1. trigonal Sn<sub>2</sub>Zn<sub>2</sub>LaBa (space group P-3m1): PET-OMat-S (machine-learned potential) (remark: without LO-TO splitting) top zone-centre optical mode 177 1/cm
2. monoclinic AuGeAs<sub>2</sub> (space group C2/m), at 5 GPa: BLYP volume 21.2 Å³ per atom
3. hexagonal InFeO3 (space group P63/mmc), at 6 GPa: r2SCAN (remark: not the ground state) relative change in volume ΔV/V<sub>0</sub> -2.983 %
4. Mg5S3SeTe (space group Imm2), at 2 GPa: r2SCAN+D3(BJ)-ATM calculated lowest direct band-gap energy E<sub>dir</sub> 2.623 eV